Compound	Space group	Case	Method	Remark	Result	observed
Mo₂Si₆W	C222	under uniaxial strain of -2% in the [100] direction	GGA-PBEsol	-	atomic volume 13.1 Å³/atom	-
Cs2AuBiBr6	P4/mmm	-	SevenNet-l3i5 (machine-learned potential)	-	G_Hill 6.71 GPa; Hill Young's modulus EH 18.00 GPa; elastic modulus C11 47.84 GPa; elastic modulus C12 13.93 GPa; elastic modulus C13 13.24 GPa; elastic modulus C33 16.98 GPa	-
MgSc2SiO6	P-6m2	-	GGA-PBE	without LO-TO splitting	highest Γ-point phonon frequency 1008 cm⁻¹	-
AuTlSeTe	P3m1	at 2 GPa	HSE03	-	calculated band gap Eg 0.00 eV	-
CaS₃ (calcium trisulfide)	Pmm2	external pressure of 2 GPa	LAK	doubtful	density of states N(E) averaged over approximately EF ± 0.2 eV 0.146 states/eV per atom	-
Cd₃Hg₃S₄Se₂	Cm	-	optB86b-vdW	doubtful: it includes the strain energy of another functional's geometry	heat of formation -0.39 eV per atom	-
Sr₂GaTaO₆ (strontium gallium tantalate)	P4/mcc	-	GGA-PBEsol	-	heat of formation -2.84 eV per atom	-
PbSnSe2	Pmm2	-	r2SCAN meta-GGA	-	minimum optical phonon frequency ω_min at the Γ point (imaginary modes negative) -62.01 cm⁻¹	-
Bi₂GeSe₂Te₂	R3m	-	PET-MAD-S 1.6 (machine-learned potential)	-	heat of formation 0.00 eV per atom	-
SiGe	P63mc	-1.5% biaxial strain in the (11-20) plane	PET-OMAD-S (machine-learned potential)	-	E_strained − E_unstrained 4.700 meV per atom; direction-averaged in-plane stress σip (positive for tension) -2.385 GPa	-
Cl₂H₄MgO₂	C2/m	-	GGA-PBE	-	average of the 2 shortest interatomic distances from the Mg site 2.044 Å	-
Ag₃BrCl₂	Immm	-	revPBE	-	G_Hill 6.25 GPa; Hill Young's modulus EH 17.54 GPa; Poisson's ratio (Voigt–Reuss–Hill average) 0.403; longitudinal sound speed in the polycrystalline material 2.698 km s⁻¹; transverse wave speed cT in a polycrystalline solid 1.087 km s⁻¹	-
PtS₂Se₂Zr	-	2D sheet, uniaxial Δa/a0 = +4.5% at fixed transverse dimensions, with a the shortest lattice vector	GGA-PBEsol	-	harmonic mean of the directional hole effective masses 0.646 m₀; E_strained − E_unstrained 17.77 meV per atom; in-plane uniaxial stress (+ tensile, − compressive) 3.456 N/m	-
NaTcO4	I41/a	at 3 GPa	r2SCAN meta-GGA	-	lattice constant a 5.169 Å; c-axis lattice parameter 11.40 Å; ρ_calc 4.031 g/cm^3; average nearest-neighbor distance 1.836 Å; average of the 8 shortest interatomic distances from the Na site 2.468 Å	NaTcO4 (scheelite type, I41/a) at ambient pressure: a = 5.34, c = 11.87 Å
HfTiN2	C2/m	-	r2SCAN meta-GGA	-	heat of formation -1.89 eV per atom	-
InTlAlAs3	Cm	-	revTPSS	doubtful: it includes the strain energy of another functional's geometry	heat of formation -0.13 eV per atom	-